Calculated properties

Within LAK ΔSCF on r2SCAN geometries, an O atom (of a hydroxyl; neighbours Ga at 1.90 Å (which has 4 O), Zn at 2.07 Å (5 O), In at 2.52 Å (5 O); H at 0.972 Å; 0.97 Å from the defect) at interstitial H (charge -1; as a hydroxyl; nearest metals Ga at 2.5 Å, Zn at 2.5 Å, Ga at 2.9 Å, Zn at 2.9 Å and Zn at 3.2 Å) in low-density a-InGaZnO4 (ρ = 4.75 g/cm³) (remark: a learned potential made the glass; metals trap two of the electrons, and in HSE06 such forms are almost never as stable as charge +1; includes a lasting rearrangement of the glass; without the cell's charged background, about 0.2 eV higher per unit of positive charge) is found to have an O 1s XPS binding energy shift vs. the mean over O atoms in the defect-free film of 1.58 eV.